Computed values

We ran r2SCAN+rVV10 on Ba2 Ce1 Np1 S6 [P2_1/c] and found that its other spins edge below the valence band top is 0.62 eV and its other spins edge above the conduction band bottom is 0.03 eV.

We ran r2SCAN on Ag4 Ba1 Sn6 [P-6m2] and found that its interband ε2 (0.5 eV) is 201, its interband ε2 (0.75 eV) is 91, its interband ε2 (1 eV) is 62, its interband ε2 (1.25 eV) is 39, its interband ε2 (1.5 eV) is 31 and its interband ε2 (2 eV) is 20.

We ran r2SCAN on Sc2 Sn1 Zn1 [P4/mmm] and found that its mean Bader charge (Sc) is 1.28 e, its mean Bader charge (Zn) is -0.99 e and its mean Bader charge (Sn) is -1.57 e.

We ran r2SCAN shifted to the HSE06 gap on Ga1 N4 Ta1 Zn2 [Pmn2_1] and found that its refractive index at long wavelengths is 2.38, its electronic permittivity is 5.64, its refractive index at 589 nm is 2.45, its birefringence at long wavelengths is 0.050, its birefringence at 589 nm is 0.059 and its Abbe number is 25.

When Cs4KCd3F12 [Im-3m] is calculated with r2SCAN, the mean Bader basin volume (Cs) is 33.5 Å³, the mean Bader basin volume (K) is 16.8 Å³, the mean Bader basin volume (Cd) is 13.7 Å³ and the mean Bader basin volume (F) is 15.5 Å³.

When Hf2MoB6 [P6/mmm] is calculated with r2SCAN, the width of hyperbolic range is 0.00 eV and the mean interband ε2 from 800 to 2500 nm is 28.

When B4 In5 Ir9 [P-62m] is calculated with r2SCAN, the shear modulus is 86.4 GPa, the Young's modulus is 226 GPa, the Poisson ratio is 0.31, the density is 13.9 g/cm³, the hydrostatic bulk modulus is 196 GPa and the universal anisotropy index is 0.31.

We ran r2SCAN+SOC on K3ClF6 [P21/c] and found that its valence spin splitting is 0.00 meV, its valence spin splitting coefficient α is 0.00 eV Å, its conduction spin splitting is 0.00 meV and its conduction spin splitting coefficient α is 0.00 eV Å.

We ran r2SCAN on Sc2MgAl9 [P4/mmm] and found that its unscreened plasma energy of free electrons is 5.61 eV, its least unscreened plasma energy over polarisations is 5.24 eV, its lowest plasmon is 15.32 eV, its plasmonic quality −ε1/ε2 at 633 nm is 0.09, its sunlight absorbed by an opaque piece is 33 % and its daylight through a 10 nm film is 10 %.

When Br3 Cl1 Th1 [C2/m] is calculated with r2SCAN+rVV10, the quadrupole coupling size (Cl) is 4.47 MHz and the highest NQR line (Cl) is 2.24 MHz.

When Ho1 Rh1 Si1 [Pnma] is calculated with r2SCAN, the bulk modulus is 137 GPa.

We ran r2SCAN on Cs2 F4 O1 Po1 [Cmcm] and found that its formation energy is -2.5 eV per atom.

We ran r2SCAN on BaRu2Ga2B [P4/mmm] and found that its nearest neighbours (Ru–B) is 2.11 Å, its nearest neighbours (Ru–Ga) is 2.55 Å and its nearest neighbours (Ba–B) is 3.05 Å.

When Al1 Cu5 Ga2 [I4/mmm] is calculated with r2SCAN, the colour CIELAB (L*) is 85, the colour CIELAB (a*) is 0.00, the colour CIELAB (b*) is 3 and the colour CIELAB (C*) is 3.

When Ba2 Bi1 Ga1 O6 [R-3m] is calculated with r2SCAN, the energy above hull is 43 meV/atom, the cohesive energy is 4.75 eV/atom, the density is 7.34 g/cm³ and the formation energy with spin-orbit coupling is -2.081 eV/atom.

When Ni9 Sc1 Ti2 [P4/mmm] is calculated with r2SCAN, the electrons per atom (filled shells, Sc 3d) is 2.1, the band centre from the Fermi level (filled shells, Sc 3d) is -2.55 eV, the electrons per atom (filled shells, Ti 3d) is 3.0, the band centre from the Fermi level (filled shells, Ti 3d) is -2.70 eV, the electrons per atom (filled shells, Ni 3d) is 8.9 and the band centre from the Fermi level (filled shells, Ni 3d) is -1.95 eV.